PBEsol on r2SCAN geometries run on RuAl [Pm-3m], Zr on Al's site at the top of the slip by [001] on (110) (remark: not checked against measurements; the reference site may not be converged; the straight path's top, though a path that relaxes sideways is lower) finished: E_seg at the site nearest the fault plane, negative for binding = 0.165 eV, segregation energy at the lowest-energy site near the fault (negative = bound) = -0.008 eV
BEEF-vdW on rescaled rev-vdW-DF2 geometries run on single Ta dopant replacing a host atom 2.2 Å under the Ti(0001) surface (remark: the same calculation in rev-vdW-DF2 missed its lab check on pure metals; magnetic, but relaxed without spin; reference state: magnetic, but relaxed without spin) finished: E_segr from a like site at 4.5 Å depth to this site (negative if exothermic) = -0.01 eV